We ran MACE-MPA-0 (machine-learned potential) on the (100) surface of Na2UO4 in Pbam (8.5 Å film) and found that its surface energy is 0.6 J/m².
We ran DFT-HSE06 on a free-standing 2D crystal of VPt2SSe5 and found that its theoretical widest gap near the Fermi level is 1.132 eV, its theoretical gap between filled and empty levels is 1.132 eV and its largest spin moment on one atom is 1.226 μB.
When a Sb dopant on a Si site (SbSi) in IrNiSi (iridium nickel silicide) in F-43m (1 in 8) is calculated with SOGGA, the substitution energy is 2.4 eV.
We ran HSE12s on a neutral missing Y atom (VY) (site 1 of 2) in Y6ZnSe5 (yttrium zinc selenide) in C2/m (36-atom cell) and found that its density of states within about 0.4 eV of the Fermi level is 0.315 states/eV per atom.
We ran DFT-PBEsol on a Cs dopant on a Ba site (CsBa) in barium cadmium diphosphate (BaCdP2O7) in P-1 (1 in 4) and found that its net spin moment of the cell is 1 μB and its largest spin moment on one atom is 0.139 μB.
We ran MACE-MPA-0 (machine-learned potential) on Mg3PdAl3SnGe in P-6 and found that its transverse speed of sound in a polycrystal is 2.439 km/s and its elastic Debye temperature is 304.2 K.
When the (0001) facet of Ti-Al compound Ti4Al3 in P63/m (9.0 Å film) is calculated with SG4, the density of states within about 0.2 eV of the Fermi level is 1.135 states/eV per atom.
We ran DFT (LDA) on a free-standing 2D crystal of FeRhSe2 (iron rhodium selenide) in P-4m2 (1 layer) and found that its work function is 4.3 eV.
We ran WC on the (11-20) AlB2-type tantalum diboride surface in P6/mmm (9.3 Å film) and found that its density of states within about 0.2 eV of the Fermi level is 0.304 states/eV per atom.
When NbFeP (niobium iron phosphide) in Pnma is calculated with PBEsol+SOC, the density of states within about 0.4 eV of the Fermi level is 0.505 states/eV per atom.
We ran MACE-MPA-0 (machine-learned potential) on ordered Co3Si0.5Ge1.5 in Cm and found that its volume is 13 Å³ per atom.
We ran HSE06+D3(BJ) on a Bi dopant on a Pt site (BiPt) in 1T-platinum(IV) selenide in P-3m1 (1 in 9) (remark: doubtful: it includes the strain energy of another functional's geometry) and found that its substitution energy is 1.9 eV.
We ran DFT-PBEsol on an Y dopant on an Ag site (YAg) in L12 Pt3Ag in Pm-3m (1 in 8) and found that its density of states within about 0.4 eV of the Fermi level is 0.884 states/eV per atom.
We ran SevenNet-l3i5 (machine-learned potential) on S substituting for O in La3ScO in R-3m (1 in 7) and found that its substitution energy is 2.2 eV.
When the (110) facet of V-Ir-Al compound VIrAl2 in Fm-3m (4.3 Å film) is calculated with PBEsol+SOC, the net magnetic moment is 0.4 μB per atom.
We ran DFT-r2SCAN on a Ti dopant on a Hf site (TiHf) (12-fold site) in Hf6GeAs2 in P31m (1 in 18) and found that its lattice constant a is 7.202 Å, its lattice constant c is 3.804 Å, its mean distance from the doped site to its 12 nearest neighbours is 2.970 Å and its change in volume per atom is -1.031 %.